Simulation summary

With r2SCAN+rVV10, we obtain for ordered CsBr1.5Cl1.5 [R3m, no. 160] a total magnetic moment per atom of 0.00 μB/atom. With PBEsol, we obtain for Na2PtH3 [P42/mmc] a calculated energy band gap of 0.00 eV. With r2SCAN, we obtain for TiTa5AuGe [Pmm2] a formation energy from the elements of -0.16 eV per atom. Calculations on As4 Ba2 Cd3 Mn1 [P2_1/m, no. 11] with r2SCAN+rVV10 yield an average electron effective mass of 0.96 m_e.